Simulation summary

DD-PBE0 on HSE06 geometries run on AlN, C at the N position complexed with Ti at the Al position, charge +1, spin 1/2, about C3v symmetry, nucleus: Ti with 3 N at 1.92 Å and 1 C at 1.97 Å, part of the defect, 1.97 Å from the atom with the most spin (remark: transition-metal guests' couplings missed their lab check; much of the isotropic part may be the PAW potential's error; the orbital term is left out, and may be large) finished: isotropic ⁴⁷Ti hyperfine coupling a = -96.0 MHz
harmonic transition-state theory on optB88-vdW//rev-vdW-DF2 run on reaction Ru(acac)2(CO)2* → Ru(acac)(CO)2* + acac* on Al-terminated RuAl(100) precovered with 1.9 acac per nm², 1.61 nm² cell, acac: acetylacetonate (remark: the same calculation in rev-vdW-DF2 missed its lab check on clean surfaces' barriers; the barrier may be far too high, as the path may not begin at the reactant's lowest pose; any barrier to entering the layer is left out; may be too fast, as any rise to the separated fragments isn't counted) finished: log10 of the reaction probability per collision from the gas (300 °C, if the layer doesn't block it) = 0.0
HSE06 run on ZrSiO4 (I4_1/amd, tetragonal), Al at the Si position complexed with an O vacancy, charge 0, spin 1/2, about Cs symmetry, nucleus: Si with 4 O at 1.63 to 1.65 Å, 5.51 Å from the atom with the most spin (remark: the isotropic part lacks core polarization) finished: isotropic ²⁹Si hyperfine coupling a = -16.1 MHz, axial ²⁹Si hyperfine coupling b (A∥ = a + 2b) = -0.61 MHz
r2SCAN run on W2N (I41/amd), free-standing 0.59 nm diameter [001] nanowire, 18 atoms per repeat, as W12N6 (remark: magnetic here, unlike the bulk, perhaps spuriously; functionals differ widely on its moments; another spin state competes) finished: largest atomic magnetic moment = 0.14 μB, lowest atomic magnetic moment (negative if opposed to the largest) = -0.14 μB, net sum of the atomic magnetic moments (per 18-atom cell) = 0.00 μB